First-principles data

Crystal & Space group & expt. & Method & Result \\
\hline
Fe$_2$NaCl$_6$ & C2, monoclinic & - & r²SCAN+U+rVV10 shifted to the HSE06 gap & refractive index at 589 nm in a direction 4° from the a axis 1.82; b-axis refractive index at 589 nm 1.88; refractive index at 589 nm approximately along c* 1.90 \\
Hg$_3$O$_2$Cl$_2$ & P2$_1$/c, monoclinic & - & r²SCAN shifted to the HSE06 gap & refractive index at 589 nm in a direction 9° from the a axis 2.45; refractive index at 589 nm approximately along c* 2.49; b-axis refractive index at 589 nm 2.50 \\
UCsCl$_4$ & C2/c, monoclinic & - & r²SCAN+U shifted to the HSE06 gap & n (E ∥ c, λ = 589 nm) 0.89; refractive index n at 589 nm for polarisation normal to (100) 1.77; b-axis refractive index at 589 nm 1.79 \\
AgGdBaSe$_3$ & Cmcm, orthorhombic & - & r²SCAN+rVV10 shifted to the HSE06 gap & a-axis refractive index at 589 nm 2.84; b-axis refractive index at 589 nm 2.75; n (E ∥ c, λ = 589 nm) 2.81 \\
C$_{14}$H$_{15}$O$_{22}$S$_4$Sc$_3$ & P$\bar{1}$, triclinic & - & r²SCAN+rVV10 shifted to the HSE06 gap & refractive index at 589 nm in a direction 26° from the a axis 1.61; n (λ = 589 nm, E at 41° to b) 1.84; RI at 589 nm (38° from the c axis) 1.88 \\
Fe$_3$CaO$_5$ & Cmcm, orthorhombic & - & r²SCAN+U shifted to the HSE06 gap & a-axis refractive index at 589 nm 2.51; b-axis refractive index at 589 nm 2.79; n (E ∥ c, λ = 589 nm) 2.44 \\
BiBaK & P6$_3$/mmc, hexagonal & - & r²SCAN shifted to the HSE06 gap + SOC & ordinary index n$_o$ at 589 nm (E ⊥ c) 3.85; n (E ∥ c, λ = 589 nm) 3.50 \\
hafnium(IV) sulfide & P2$_1$/m, monoclinic & HfS2 (P-3m1): refractive index 2.49 & r²SCAN shifted to the HSE06 gap & refractive index at 589 nm in a direction 8° from the a axis 3.09; b-axis refractive index at 589 nm 3.13; refractive index at 589 nm approximately along c* 3.44 \\
TlCaSBr & R3m & - & r²SCAN+rVV10 shifted to the HSE06 gap & ordinary index n$_o$ at 589 nm (E ⊥ c) 2.33; n (E ∥ c, λ = 589 nm) 2.36 \\
Ba$_{3}$ThSe$_{7}$ & Imm2 & - & r²SCAN+rVV10 shifted to the HSE06 gap & a-axis refractive index at 589 nm 2.72; b-axis refractive index at 589 nm 2.64; n (E ∥ c, λ = 589 nm) 2.70 \\
K2C2 & I41/acd & - & r²SCAN shifted to the HSE06 gap & ordinary index n$_o$ at 589 nm (E ⊥ c) 1.64; n (E ∥ c, λ = 589 nm) 1.54 \\
Na$_7$O$_6$P & Ibam, orthorhombic & - & r²SCAN shifted to the HSE06 gap & a-axis refractive index at 589 nm 1.58; b-axis refractive index at 589 nm 1.59; n (E ∥ c, λ = 589 nm) 1.65 \\